ωB97M-V/SMD//B3LYP-D4 predicts that Ge–Ge bond cleavage in Ge(GeH₃)₂(OH)-GeH₃ (Ge cluster model) by H2O, assisted by H₃PO₄, in aqueous solution (direct reaction in 1 M etchant without forming an adduct, 3 extra explicit solvent waters) (remark: this method missed its lab check) has an electronic energy ΔE of the prereaction complex referenced to the free reactants of -45.7 kJ/mol, an electronic energy of the first transition state relative to the separated reactants (Ge-O forms, Ge-Ge breaks and 2 H transfers) of 91.8 kJ/mol, an electronic energy of the reaction intermediate (bond broken, new group bound to the centre) relative to the isolated reactants of 87.6 kJ/mol, a ΔE(TS2, 3 H transfers) relative to separated reactants of 101.1 kJ/mol and an electronic energy of the product complex relative to the isolated reactants of -39.2 kJ/mol. ωB97M-V/SMD//B3LYP-D4 gives the aqueous cleavage of the Ga-O bond of Ga(OH)2(H2O)-OGa(OH)2(H2O) (a cluster model of Ga2O3) by acid hydrolysis with H3O⁺ (3 further explicit waters, etchant at 1 mol/L, hydrolysis) (remark: this method missed its lab check; includes the metal's uptake of water; the metal may hold too few waters; forms with a further bridge, which can be much lower, were left out) an electronic energy ΔE of the prereaction complex referenced to the free reactants of -118.8 kJ/mol, a relative electronic energy of the Ga–O cleavage transition state (separated reactants as zero) of -76.2 kJ/mol and an electronic energy of the product complex relative to the isolated reactants of -97.8 kJ/mol.